First-principles data

## bare tetragonal SrTiO3(001), SrO-ended, etch step F2(g) → 2 F (each on 2 Sr) (F2 breaking its F-F bond), 1.21 nm² cell
ωB97M-V//r²SCAN+rVV10 results
remark: not checked against measurements
ΔE_rxn (separated reactants → product): -4.04 eV

## surface-fluorinated monoclinic ZrO2(-111) (F coverage: 18.0 atoms/nm²), ligand transfer F* + TiCl4 → Cl* + TiFCl3, which hands Cl to a top Zr atom (originally bonded to 5 F and 3 O; already with 2 Cl in place of as many F), 1.33 nm² cell
ωB97M-V//r²SCAN+rVV10 results
remark: not checked against measurements; other bonds change too; the ligand ends on another atom; the starting surface has a lower form; the surface is metastable, as it has a lower form
overall reaction energy, separated reactants to separated products: 0.18 eV

## surface-mediated loss of the CH3C(O)CHC(CH2)O ligand, Ru(CH3C(O)CHC(CH2)O)* → Ru* + CH3C(O)CHC(CH2)O*, on Al/Ru-terminated RuAl(110)
RPBE//rev-vdW-DF2 results
remark: this method puts whole depositions too far uphill
ΔE_r (each adsorbed species calculated separately): 0.36 eV

## hydroxylated rutile SnO2(110) with terminal OH at 4.7 nm⁻² and bridging OH at 4.7 nm⁻², reaction O-InCl2* + H2O → O-InCl(OH)* + HCl (co-reactant's ligand exchange; following O-H* + InCl3 → O-InCl2* + HCl; the grafted In is bonded to one O and one OH of the surface), 1.29 nm² cell
rev-vdW-DF2//r²SCAN+rVV10 results
remark: not checked against measurements; other bonds change too; sensitive to the slab's thickness
reaction energy ΔE, separated reactants → separated products: 0.55 eV
energy needed to release the adsorbed product into the gas phase: 0.36 eV

## dissociation of adsorbed ZrCl3 into ZrCl2* and Cl* on Al-terminated ZrAl3(110) (D0₂₃ structure)
optB88-vdW//rev-vdW-DF2 results
remark: this method puts whole depositions too far uphill
ΔE_r (each adsorbed species calculated separately): -0.16 eV

## AlH(CH3)2(ad) → Al(CH3)2(ad) + H(ad) on Al/Co-terminated CoAl(110) precovered with CO at 6.6 × 10¹⁴ cm⁻², 0.91 nm² cell
r²SCAN+rVV10//rev-vdW-DF2 results
remark: this method puts whole depositions too far uphill; the slab's lower magnetic state isn't used
ΔE_r (each adsorbed species calculated separately): -0.29 eV

## surface reaction Rh(cyclo[CCHCHCHCH])(CO)2_ads → Rh(CO)2_ads + cyclo[CCHCHCHCH]_ads on Rh(100)
r²SCAN+rVV10//rev-vdW-DF2 results
remark: this method puts whole depositions too far uphill; an adsorbate's ring lies on the surface, and has nearly left its metal
ΔE_r (each adsorbed species calculated separately): 0.61 eV

## fluorinated β-Ga2O3(010) with 11.6 F/nm², ligand transfer F* + NbCl5 → Cl* + NbFCl4, which hands Cl to a top Ga atom (originally bonded to 3 F and 2 O), 1.37 nm² cell
rev-vdW-DF2//r²SCAN+rVV10 results
remark: not checked against measurements; the ligand ends on another atom; the surface is metastable, as it has a lower form
ΔE_r from the lowest-energy bound state found to the separated products: 1.66 eV